Simulation summary

formula & symmetry & system & theory & result \\
\hline
Ba2TiSnO6 & Pmm2 & -0.8% uniaxial strain along [001] & DFT (PBE) & energy relative to the unstrained cell 0.449 meV/atom; uniaxial stress, positive in tension -1.170 GPa \\
cubic BaO$_3$Ti & Pm$\bar{3}$m & -1.5% equibiaxial strain in (110) & CHGNet 0.3.0 (machine-learned potential) & energy relative to the unstrained cell 5.804 meV/atom; mean in-plane stress, positive in tension -4.827 GPa \\
CdPbSSe & P6$_3$mc & -2.25% [0001] uniaxial strain & PET-OMat-S (machine-learned potential) & energy relative to the unstrained cell 2.715 meV/atom; uniaxial stress, positive in tension -1.308 GPa \\
GeSi$_2$ & P3m1 & -3% [0001] uniaxial strain & GFN1-xTB (tight binding) & energy relative to the unstrained cell 8.488 meV/atom; uniaxial stress, positive in tension -3.977 GPa \\
hexagonal diamond Si & - & +1% [1$\bar{1}$00] uniaxial strain & DFT-LDA & energy relative to the unstrained cell 1.065 meV/atom; uniaxial stress, positive in tension 1.745 GPa \\
CdCoO$_2$ & R$\bar{3}$m & +3.6% biaxial strain in (0001), no Poisson relaxation & PET-OMat-S (machine-learned potential) & energy relative to the unstrained cell 27.31 meV/atom; mean in-plane stress, positive in tension 9.743 GPa \\
MoSTe & - & 2D slab, biaxial strain ε$_∥$ = -1% & PET-OMat-S (machine-learned potential) & energy relative to the unstrained cell 2.845 meV/atom; mean in-plane stress, positive in tension -1.431 N/m \\
AlAsGa$_2$P$_2$ & P3m1 & -1.2% equibiaxial strain in (0001) & PET-OMAD-S (machine-learned potential) & energy relative to the unstrained cell 3.231 meV/atom; mean in-plane stress, positive in tension -2.079 GPa \\